Computed values

According to HSE06 ΔSCF on r2SCAN+rVV10 geometries, a C atom (in CHCl3MoO2; bonded to H and 2 O) of the adsorbed product of the step O-MoCl4* + HCOOH → O-MoCl3(O2CH)* + HCl (earlier: MoCl5 binds at O-H and loses Cl as HCl) on α-cristobalite SiO2(101) with 4.9 single silanols per nm² (coverage 0.61 per nm²) (remark: not checked against measurements; the product may have lower forms; less sure, as electrons probably drifted into a level that the hole pulls down) has a C 1s XPS peak shift on the binding-energy scale (zero at C bonded to H and 2 O in gas-phase HCOOH) of -0.60 eV.

According to RPBE ΔSCF on r2SCAN+rVV10 geometries, a C atom (in C8H10O2Ru; bonded to O and Ru, and to 3 Ru of the surface; one of 2 alike) of the adsorbed product of the step Ru(dmbd)(CO)3 → Ru(dmbd)(CO)2* + CO* (dmbd = 2,3-dimethylbutadiene) on Ru(0001) surface with a 1/4 ML p(2×2) oxygen adlayer in hcp hollow sites (adsorbed at a surface density of 0.99 × 10¹⁴ per cm²) (remark: not checked against measurements; the product may have lower forms) has a shift in carbon 1s binding energy, after adding the work function of the surface without adsorbates, from that of carbon bonded to oxygen and ruthenium in Ru(dmbd)(CO)₃ vapor of -2.33 eV.